DFT results

Cs2La2Bi2Se (space group I4/mmm) was studied in DFT-PBEsol (remark: doubtful: it relaxed to a cell whose proportions differ from the given one's by over 8%), where its calculated bandgap energy equals 0.00 eV. trigonal TaMoAs$_{2}$(10$\bar{1}$0) surface (space group P$\bar{3}$m1, no. 164) (8.6 Å film) was studied in DFT-PBEsol, where its calculated bandgap energy equals 0.00 eV. trigonal Hf$_{2}$TaC$_{2}$N(11$\bar{2}$0) surface (space group P3m1, no. 156) (9.6 Å film) was studied in HSE12s, where its calculated bandgap energy equals 0.00 eV. Within LC-ωPBE, Mg2Cd3STe4 (space group Imm2) is found to have a calculated bandgap energy of 6.35 eV. Within OFR2, the (010) surface of Sr2PdO4 (space group Pbam) (9.8 Å film) is found to have a calculated bandgap energy of 0.81 eV. Within B3PW91, CuAgZnSiTe4 (space group C2) is found to have a calculated bandgap energy of 1.33 eV. Within HISS, monoclinic SnBiSbTe$_{4}$ (space group P2/m, no. 10) is found to have a calculated bandgap energy of 0.75 eV. Within hybrid DFT (HSE06), monoclinic RhAuGa$_{3}$(110) surface (space group C2/m, no. 12) (13.1 Å film) is found to have a calculated bandgap energy of 0.00 eV. tetragonal FeGaAl (space group I4mm, no. 107) was studied in hybrid DFT (HSE06), where its calculated bandgap energy equals 0.97 eV. Within r²SCAN+SOC, SrO3 (space group Aea2) is found to have a calculated bandgap energy of 2.88 eV. Within hybrid DFT (HSE06), the (100) surface of Ag3Sn (space group Imm2) (6.3 Å film) is found to have a calculated bandgap energy of 0.00 eV. Experiment gives bulk Ag3Sn (Pmmn) a band gap of 0 eV (a metal, no gap). Within GW (G0W0 from HSE06), orthorhombic ordered In$_{0.5}$Ga$_{0.5}$As (space group Cmmm, no. 65) is found to have a calculated bandgap energy of 0.89 eV. When In0.5Ga0.5As (alloy) is measured, the band gap is 0.8 eV (polycrystal, 100 K, direct, n = 5e16 to 2.5e18 cm-3, photoconductivity). Within HSEsol, the (001) surface of ScZrCoSi2 (space group C2/m) (8.2 Å film) is found to have a calculated bandgap energy of 0.00 eV. orthorhombic LaZn$_{2}$GaGe (space group Imm2, no. 44) was studied in DFT-PBEsol, where its calculated bandgap energy equals 0.00 eV. The (001) surface of MoRh2 (space group Pnma) (16.4 Å film) was studied in DFT (r2SCAN), where its calculated bandgap energy equals 0.00 eV. Experimentally, bulk MoRh2 (ε, hexagonal, P63/mmc) has a band gap of 0 eV (a metal, no gap). Within HSE12s, hexagonal LaZnSi(11$\bar{2}$0) surface (space group P6$_{3}$/mmc, no. 194) (4.2 Å film) is found to have a calculated bandgap energy of 0.00 eV.